First-principles data

Formula  Symmetry  System  Functional  Remark  Result
a-GaZnO (Ga:Zn = 1:5)  -  Zn atom (neighbours O at 1.91, 1.93, 2.01 and 2.01 Å; nearest metal Zn at 2.77 Å; 2.27 Å from the defect) at interstitial H (charge +1; as a hydroxyl; nearest metals Zn at 2.3 Å, Zn at 2.5 Å, Zn at 2.5 Å, Zn at 2.6 Å and Zn at 2.7 Å)  LAK ΔSCF on r2SCAN geometries  not checked against measurements; a learned potential made the glass; without the cell's charged background, about 0.2 eV higher per unit of positive charge  Zn 2p core-level shift (CLS) from the mean Zn binding energy in the pristine film -0.17 eV
reaction Rh(CH2CHCHCH2)(Cp)* → Rh(cyclo[CCHCHCHCH])(CH2CHCHCH2)* + H* on Rh(100)  -  -  r2SCAN+rVV10//rev-vdW-DF2  the same calculation in rev-vdW-DF2 missed its lab check; it probably has a faster way to split  ETS relative to the gas-phase reactant -4.21 eV
ordered In₀.₂₅Al₀.₇₅As  P4̄3m, cubic  point defect Mgᵢ, alloy with an ordered atomic arrangement  DD-RSH-CAM  the guest may have taken a host atom's site  d_min(Mg–As), q = 0 2.44 Å
La on Hf's site near the interface of monoclinic HfO2(001) on amorphous SiO2  -  0.9 Å into the monoclinic HfO2 from interface 2, at a site bonded to 7 O, Fermi level at the VBM of monoclinic HfO2, against double hcp La and hcp Hf  HSE  one site in one model; a hybrid's energy for a metal is a doubtful reference; not checked against measurements  formation energy (q = +1) 1.19 eV; formation energy (q = 0) 2.71 eV; formation energy (q = -1) 4.17 eV
amorphous InGaZnO4 (cooled at 270 K/ps)  -  Ga atom (bonded to 4 O; 3.62 Å from the defect) at an O vacancy with one H 4.0 Å away (charge -1; as H on metal; the missing O was bonded to 2 In and 1 Ga; the metals nearest to the vacant site are Zn at 1.7 Å, In at 2.0 Å, In at 2.5 Å, Zn at 3.0 Å and Ga at 3.5 Å)  r²SCAN  not checked against measurements; a learned potential made the glass; it may ionize in a larger cell; metals trap two of the electrons, and in HSE06 such forms are almost never as stable as charge +1; without the cell's charged background, about 0.2 eV higher per unit of positive charge; with the core hole its sign may differ  initial-state Ga 1s binding energy relative to the average for gallium in the defect-free film -0.09 eV; defect-induced initial-state shift in the Ga 1s binding energy of the same atom 0.01 eV
a-InGaO (In:Ga = 1:5)  -  In atom (bonded to 6 O; 3.76 Å from the defect) at interstitial H (charge +1; as a hydroxyl; nearest metals Ga at 2.3 Å, Ga at 2.5 Å, In at 2.5 Å, Ga at 2.6 Å and Ga at 3.0 Å)  HSE06 on r2SCAN geometries  such values missed their lab check, which had only other elements; a learned potential made the glass  ¹¹⁵In C_Q 174 MHz
AlSb (F-43m) with Si on 3.12% of the Al sites (5.4×10²⁰ cm⁻³)  -  periodic array of neutral dopants, at the undoped r2SCAN+rVV10 lattice, no spin-orbit coupling  LAK on r2SCAN geometries  not checked against measurements; its carriers are neither clearly free nor bound  dopant-induced VB edge shift (host-core reference) -0.025 eV; unfolded weight at the valence band edge Ev 99 %; Si share of the VB edge 0.4 %; minority-spin VBM minus majority-spin VBM 0.004 eV
reaction HfH(cyclo[CCHCHCHCH])(Cp)* → Hf(cyclo[CCHCHCHCH])(Cp)* + H* on Hf/N-terminated HfN(100)  -  -  harmonic transition-state theory on rev-vdW-DF2  this method missed its lab check on barriers  log10 of the forward rate coefficient in s⁻¹ at 200 °C 1.0; log10 of the forward rate coefficient in s⁻¹ at 300 °C 3.2; log10 of the forward rate coefficient in s⁻¹ at 400 °C 4.7; 300 °C reverse rate constant per site at unit coverages, log10(k/s⁻¹) 8.0
six-coordinate site of α-AlF₃(011̄2)  -  reaction Al(CH3COO)3* → Al vacancy + Al(CH3COO)3(g) at a top Al atom (originally bonded to 6 F), 1.92 nm² slab cell  RPBE//r2SCAN+rVV10  not checked against measurements; a state may be metastable  energy cost of releasing the etch product from the surface into the gas phase 2.54 eV
Si(100)-(2×1):H (one H per dimer atom)  -  reaction Si-H* + Zr(MeCp)2Me(OMe) → Si-Zr(MeCp)2(OMe)* + CH4 (ligand exchange on a hydrogen-ended surface), A_cell = 1.18 nm²  rev-vdW-DF2//r2SCAN+rVV10  not checked against measurements  ΔE_ads of the pre-reaction complex (negative when bound) -0.68 eV; reaction energy with reactants and products at infinite separation -0.89 eV; overall reaction energy at the most favourable site found (isolated reactants → isolated products) -1.40 eV; ΔE_rxn from separated reactants to products still adsorbed on the surface -1.03 eV; ΔE_des (gaseous product) 0.14 eV
amorphous SiO₂ surface model (OH coverage = 4.1 nm⁻²)  -  band of the bend of OH bonded to Hf and Si (mixed with the Si-O stretch of O bonded to Hf and Si; the higher in wavenumber of 2 such; one mode per cell) at the reacting site after the step (O)2HfCl2* + H2O → (O)2HfCl(OH)* + HCl (earlier: HfCl4 binds at O-H and loses Cl as HCl, then the grafted group loses Cl as HCl to another O-H), 1.5 nm² per periodic cell  HSE06-D3(BJ)  such values missed their lab check in r2SCAN+rVV10; one small patch, and a learned potential made the glass; the product may have lower forms  harmonic vibrational wavenumber ν̃ 1017 cm⁻¹
clean rutile TiO₂(110)  -  Hf atom (in C6H18HfN3; bonded to 3 N, and to 3 O of the surface) of reacted Hf(NMe2)4 (split into C6H18HfN3 (on O and Ti) and C2H6N (on Ti)), adsorbed at a surface density of 0.87 × 10¹⁴ per cm²  r2SCAN on r2SCAN+rVV10 geometries  other products may be lower  ground-state Bader charge of Hf 2.52 e; Q_Bader of Hf (final state, incl. core-hole charge) 2.58 e; screening electrons gained by the adsorbate with the core hole (Bader count, which overstates charge transfer) 0.43
Pt₂Al₃  P3̄m1, trigonal  free-standing (011̄2) slab, 1.48 nm thick,, 21 atomic layers thick, [011̄1̄] transport direction, T = 300 K  RPBE on rescaled r2SCAN geometries  not checked against measurements  ballistic Landauer conductance per width 6.13 G₀/nm; Sharvin conductance per unit area 0.317 ×10¹⁵ S/m²; ratio of ballistic conductance per cross-sectional area to that of the bulk 0.729; electrical conductivity normalized to the bulk value for the same constant relaxation time 0.403
reaction [Mn(H₂O)₆]³⁺ + C₂H₄O₇P₂⁴⁻ = [Mn(C₂H₅O₇P₂)(OH)(H₂O)₃]⁻ + 2 H₂O in water  -  ligand, in any protonation state: 1-hydroxyethane-1,1-diphosphonate  ωB97M-V/C-PCM//B3LYP-D4 with no outer waters  the same calculation in ωB97M-V/SMD missed its lab check  log K for binding at 25 °C 90.8
a-GaZnO (Ga:Zn = 5:1)  -  Zn atom (bonded to 4 O; 3.97 Å from the defect) at an O vacancy holding two H (charge +2; as one H on metal and a hydroxyl; the missing O was bonded to 2 Ga and 1 Zn; nearest metals Ga at 1.8 Å, Ga at 2.1 Å, Zn at 2.5 Å, Ga at 2.9 Å and Ga at 3.1 Å)  HSE06 on r2SCAN geometries  such values missed their lab check; a learned potential made the glass; the sign means little, as η is near 1  ⁶⁷Zn quadrupole coupling C_Q (eQV_zz/h) -29.4 MHz
Mo(C₆H₆)(CO)₃ on the (110) surface of molybdenum precovered with 1.7 C₆H₆ species per nm²  -  slab cell with a surface area of 1.75 nm²  RPBE//rev-vdW-DF2  the same calculation in rev-vdW-DF2 missed its lab check on clean surfaces  binding energy to the surface (negative if bound) -2.34 eV
rhombohedral BaTiO₃  -  point defect Ir_Ba  HSE  -  d_min(Ir–O), q = +2 1.92 Å; Ir off-site displacement, q = +2 1.14 Å; d_min(Ir–O), q = +1 1.93 Å; Ir off-site displacement, q = +1 1.00 Å; d_min(Ir–O), q = 0 1.95 Å; Ir off-site displacement, q = 0 1.54 Å
TiO₂ in the rutile structure with Al on 2 of the Ti sites and 1 O site left vacant in 8 formula units  -  most stable structure found, monoclinic Cm, (110) film epitaxially constrained to IrO₂, axes referred to ideal rutile with a ≤ b  LDA  not checked against measurements; the film keeps a shear from its dopants' order  unit cell parameter a 4.415 Å; unit cell parameter b 4.415 Å; cell length c 3.140 Å
gas-phase dissociation Ti(NHtBu)(OMe)3⁻ → Ti(OMe)3⁻ + NHtBu  -  -  ωB97M-V//ωB97X-D3(BJ)  not checked against measurements  ΔE of dissociation at 0 K 3.65 eV
elementary step *(CH₃)₃CNH₂ → *CH₃C(CH₂)(CH₃)NH₂ + *H on Ru(0001) in the presence of 1.9 adsorbed MeCp per nm²  -  slab cell with a surface area of 1.59 nm²  harmonic transition-state theory on RPBE//rev-vdW-DF2  may be too fast, as any rise to the separated fragments isn't counted; the reactant is unbound in this method, so this means little  log10 of the forward rate coefficient in s⁻¹ at 200 °C 2.3; log10 of the forward rate coefficient in s⁻¹ at 300 °C 4.0; log10 of the forward rate coefficient in s⁻¹ at 400 °C 5.3
a-In–Ga–Zn–O with cation ratio In:Ga:Zn = 2:3:1  -  O atom (bonded to 3 In; 2.86 Å from the defect) at an O vacancy (charge 0; the missing O was bonded to 1 In and 2 Ga; nearest metals In at 1.6 Å, Ga at 1.8 Å, Ga at 2.1 Å, In at 2.9 Å and In at 3.6 Å)  LAK on r2SCAN geometries  such values missed their lab check; a learned potential made the glass  ¹⁷O NMR quadrupolar coupling parameter C_Q 5.39 MHz
perovskite (BaZrO₃)_8 containing 6 substitutional Hf at Zr positions  -  one quasi-random cell, stress-free, space group Pmma, pseudocubic axes a ≤ b ≤ c  GGA-PBEsol  the same calculation in PBEsol on the r2SCAN+rVV10 structure missed its lab check; its symmetry isn't settled  a-axis high-frequency permittivity ε∞ 4.78; high-frequency relative permittivity ε∞ in the b direction 4.78; cc component of the high-frequency dielectric tensor ε∞ 4.80
a-InZnO (In:Zn = 1:2)  -  Zn atom (bonded to 3 O; 3.99 Å from the defect) at an O vacancy with one H 2.6 Å away (charge -1; as H on metal; the missing O was bonded to 2 In and 1 Zn; the metals nearest to the vacant site are Zn at 1.7 Å, In at 1.7 Å, In at 1.9 Å, In at 3.2 Å and Zn at 3.7 Å)  r²SCAN  not checked against measurements; a learned potential made the glass; metals trap two of the electrons, and in HSE06 such forms are almost never as stable as charge +1; without the cell's charged background, about 0.2 eV higher per unit of positive charge; with the core hole its sign may differ  initial-state Zn 1s binding energy relative to the average for zinc in the defect-free film 0.63 eV; defect-induced initial-state shift in the Zn 1s binding energy of the same atom -0.06 eV
ZnCl₂ bulk phase  Pna21  etch reaction ZnCl2(s) + Htfac(g) → ZnCl(tfac)(g) + HCl(g) (tfac = trifluoroacetylacetonate)  HSE06-D3(BJ)//r2SCAN+rVV10  only r2SCAN+rVV10 has a lab check's verdict  net reaction energy per atom removed 1.80 eV
encounter complex of the gas-phase protolysis Al(N(CH₃)₂)3 + N₂H₄ → Al(N(CH₃)₂)2(NH₂NH) + HN(CH₃)₂  -  spin multiplicity 1  ωB97X-D3(BJ)  -  aluminum–nitrogen distance for the bond that the reaction cleaves 1.82 Å; Mayer bond order of the Al–N bond broken in the reaction 0.99; hydrogen–nitrogen distance for the bond that the reaction cleaves 1.02 Å; Mayer bond order of the H–N bond broken in the reaction 0.97; Al–N distance (bond formed in the reaction) 2.07 Å; Al-N Mayer bond order (bond formed by the reaction) 0.62
(110) face of bare tantalum  -  ordered monolayer of the sulfonic acid C10H5F17O3S (R-SO3H → RSO3* + ½ H2, R = 1H,1H,2H,2H-perfluorodecyl), grafting density 3.26 molecules/nm², 1 per simulation cell  optB88-vdW on rev-vdW-DF2 geometries  not checked against measurements  monolayer formation energy per molecule from the uncoated substrate and the vapor (negative values favorable) -3.83 eV
bixbyite In₂O₃  Ia3̄, cubic  point defect As_O, charge +2, spin 1/2, about C1 symmetry, nucleus: In with 5 O at 2.08 to 2.22 Å and 1 As at 2.70 Å, 2.7 Å from the atom with the most spin  HSE  this charge is never the stable one; the isotropic part lacks core polarization  A_iso(¹¹⁵In) 36.9 MHz; anisotropic ¹¹⁵In hyperfine interaction constant b (A∥ = a + 2b) 14.9 MHz
Ir(cyclo[C(CHCH₃)CHCHCHCH])(cod)* dissociation on Ir(211) (yielding Ir(cod)* + cyclo[C(CHCH₃)CHCHCHCH]*)  -  cod: 1,5-cyclooctadiene  optB88-vdW//rev-vdW-DF2  the same calculation in rev-vdW-DF2 missed its lab check; an adsorbate's ring lies on the surface, and has nearly left its metal  ETS − EIS, with the adsorbed reactant as initial state 0.57 eV
monoclinic HfO₂(1̄11) fluorinated to 18.3 F atoms/nm²  -  surface F atom (bonded to 2 Hf; 1.4 Å below the adsorbate-free surface's top heavy atom) beside intact adsorbed Hf(NEtMe)4, adsorbed at a surface density of 0.76 × 10¹⁴ per cm²  HSE06 ΔSCF on r2SCAN+rVV10 geometries  its lab check passed, but had no case like this; the surface is metastable, as it has a lower form; a bond of the surface opens  EB(F 1s) (adsorbate-free surface E_vac = 0, calibrated to one experimental line) 693.03 eV
polar Pca2₁ HfO₂ containing Er on 6.25% of cation sites together with compensating O-site vacancies on 1.56% of O sites  -  Hf₃₀Er₂O₆₃ SQS (one configuration), (001) film strained biaxially by -2%, collective polarization reversal, o-t-o path  HSE06 on r2SCAN+rVV10 geometries  not checked against measurements  ferroelectric switching energy barrier 56.4 meV per formula unit
pristine TiN(100) after an uptake of 8.4 F atoms nm⁻²  -  recoil ejection of TiF from the surface, center-of-mass impulse on TiF along the outward normal, with its Ti atom 1.77 Å below the highest atom and 5 Ti-N bonds to the substrate, cell area 0.71 nm², T = 0 K  PBEsol on r2SCAN geometries  not checked against measurements  energy cost of removing a neutral TiF group with both fragment and surface held rigid 9.14 eV
β-Ga2O3  C2/m  Ca on Ga's site next to Cl on O's site, in its lowest form at each charge  HSEsol  not checked against measurements  relaxation volume ΔV_rel of the +1 charge state, Fermi energy at the valence band edge 22.3 Å3; charge-state +1 relaxation volume, Fermi level pinned to the conduction band edge 29.4 Å3